DFT results

rhombohedral CMgN₂ (space group R3̄m), +1% uniaxial deformation along [0001] by r2SCAN -> strain averaged over the two transverse directions -0.283 %
trigonal HgSe₂Te₂Zn₃ (space group P3m1), -1.5% uniaxial deformation along [112̄0] by SevenNet-0+D3(BJ) (machine-learned potential) -> wavenumber of the lowest-lying optical phonon at the Brillouin zone centre (negative if imaginary) 21.94 cm⁻¹
tetragonal Pd₂SrZr (space group P4/mmm) by rSCAN (remark: doubtful) -> avg. Fermi velocity vF 4.270 10⁵ m/s
LaIrGe (space group P4/nmm) by PET-OMat-S (machine-learned potential) -> ω_max(Γ) of the simulation cell 209.6 cm⁻¹
monoclinic ClN₃Sn (space group P2₁/m) by HSE06 -> calculated energy gap 3.01 eV
tetragonal Ge₂Ni₂PdW (space group P4mm) by LDA -> calculated energy gap 0.00 eV
monoclinic Si₂WZr (space group P2₁/m) by HSE06 -> calculated energy gap 0.00 eV
NaZnAsO4 (space group I-4) by LDA (remark: doubtful) -> harmonic mean of the directional hole effective masses 5.629 m_e